third TS in the aqueous-phase cleavage of the Si-N bond of Si(CH3)(NH2)2-NHSiH3 (a cluster model of SiCN) by HF2⁻ anion with NH4⁺ cation, 3 further explicit waters, etchant at 1 mol/L, its parts already together, associative path; at this point: Si-F forms by ωB97M-V/SMD//B3LYP-D4 => Si-N Wiberg bond order (bond to the leaving group) 0.75, intrinsic atomic orbital charge on the central Si 1.72 e, intrinsic atomic orbital charge on the leaving N -1.20 e, Si-F Wiberg bond order (forming bond) 0.09
third intermediate in the aqueous cleavage of the Si-N bond of Si(NHSiH3)(NH2)2-NHSiH3 (a cluster model of silicon nitride) by H3PO4 with H3O⁺, 3 further explicit waters, etchant at 1 mol/L, its parts already together, associative path; at this point: adduct by ωB97M-V/SMD//B3LYP-D4 => Si-N Wiberg bond order (bond to the leaving group) 0.46, intrinsic atomic orbital charge on the central Si 1.73 e, intrinsic atomic orbital charge on the leaving N -0.94 e, Si-O Wiberg bond order (new bond) 0.59
transition state 2 of the aqueous Si(NH2)2(OH)-NHSiH3 + HF reaction (Si-N cleavage, silicon nitride cluster model), no further explicit waters, etchant at 1 mol/L, associative path; at this point: H transfer by ωB97M-V/SMD//B3LYP-D4 => Si-N Wiberg bond order (bond to the leaving group) 0.43, intrinsic atomic orbital charge on the central Si 1.81 e, intrinsic atomic orbital charge on the leaving N -1.08 e
the fourth transition state in the aqueous cleavage of the Si-N bond of Si(NH2)2(OH)-NH2 (a cluster model of silicon nitride) by HF with H3PO4, 3 further explicit waters, etchant at 1 mol/L, its parts already together, associative path; at this point: Si-O forms by ωB97M-V/SMD//B3LYP-D4 => Si-N Wiberg bond order (bond to the leaving group) 0.56, intrinsic atomic orbital charge on the central Si 1.89 e, intrinsic atomic orbital charge on the leaving N -0.80 e, Si-O Wiberg bond order (forming bond) 0.03
the first intermediate in the aqueous cleavage of the Si-N bond of Si(OH)2-NH in the ring Si(OH)2NH(SiH2NH) (a cluster model of silicon nitride) by water (helped by H3PO4), 3 further explicit waters, etchant at 1 mol/L, associative path; at this point: adduct by ωB97M-V/SMD//B3LYP-D4 => Si-N Wiberg bond order (bond to the leaving group) 0.33, intrinsic atomic orbital charge on the leaving N -0.97 e
the second intermediate in the aqueous cleavage of the Si-N bond of Si(NH2)(OH)2-N(SiH3)2 (a cluster model of silicon nitride) by HF with HCl, 3 further explicit waters, etchant at 1 mol/L, its parts already together, associative path; at this point: adduct by ωB97M-V/SMD//B3LYP-D4 => Si-N Wiberg bond order (bond to the leaving group) 0.43, intrinsic atomic orbital charge on the central Si 1.88 e, intrinsic atomic orbital charge on the leaving N -1.10 e, Si-F Wiberg bond order (new bond) 0.57
TS2 of aqueous HF/HCl etching of the Si-N bond in Si(NHSiH3)2(NH2)-NH2, a silicon nitride cluster, 3 further explicit waters, etchant at 1 mol/L, its parts already together, associative path; at this point: Si-N breaks by ωB97M-V/SMD//B3LYP-D4 => Si-N Wiberg bond order (bond to the leaving group) 0.14, intrinsic atomic orbital charge on the central Si 1.85 e, intrinsic atomic orbital charge on the leaving N -0.83 e
second intermediate in the aqueous cleavage of the Si-N bond of Si(NHSiH3)2(NH2)-NHSiH3 (a cluster model of silicon nitride) by two HF, 3 further explicit waters, etchant at 1 mol/L, its parts already together, associative path; at this point: adduct by ωB97M-V/SMD//B3LYP-D4 => Si-N Wiberg bond order (bond to the leaving group) 0.53, intrinsic atomic orbital charge on the central Si 1.76 e, intrinsic atomic orbital charge on the leaving N -0.96 e, Si-F Wiberg bond order (new bond) 0.47
the second transition state in the aqueous cleavage of the Si-N bond of Si(NH2)3-NH2 (a cluster model of silicon nitride) by HF, 6 further explicit waters, etchant at 1 mol/L, associative path; at this point: Si-N breaks by ωB97M-V/SMD//B3LYP-D4 => Si-N Wiberg bond order (bond to the leaving group) 0.17, intrinsic atomic orbital charge on the central Si 1.81 e, intrinsic atomic orbital charge on the leaving N -0.82 e
the first transition state in the aqueous cleavage of the Si-N bond of Si(OSi(OH)3)(OH)2-NHSiH3 (a cluster model of nitride with silica on it) by F⁻ with NH4⁺, 3 further explicit waters, etchant at 1 mol/L, its parts already together, associative path; at this point: Si-F forms by ωB97M-V/SMD//B3LYP-D4 => Si-N Wiberg bond order (bond to the leaving group) 0.80, intrinsic atomic orbital charge on the central Si 1.87 e, intrinsic atomic orbital charge on the leaving N -1.18 e, Si-F Wiberg bond order (forming bond) 0.18
TS2 for NH3-assisted Si–N hydrolysis of Si(NHSiH3)F2-NHSiH3 (Si3N4 cluster model) in water, 3 further explicit waters, etchant at 1 mol/L, associative path; at this point: H transfer by ωB97M-V/SMD//B3LYP-D4 => Si-N Wiberg bond order (bond to the leaving group) 0.58, intrinsic atomic orbital charge on the central Si 1.87 e, intrinsic atomic orbital charge on the leaving N -1.05 e
second activated complex in the rupture of the Si–N bond of SiF3–N(SiH3)2 (a cluster mimicking silicon nitride) by HF2⁻ in aqueous medium, 2 further explicit waters, etchant at 1 mol/L, associative path; at this point: Si-F forms and H transfer by ωB97M-V/SMD//B3LYP-D4 => Si-N Wiberg bond order (bond to the leaving group) 0.64, intrinsic atomic orbital charge on the central Si 1.96 e, intrinsic atomic orbital charge on the leaving N -1.34 e, Si-F Wiberg bond order (forming bond) 0.22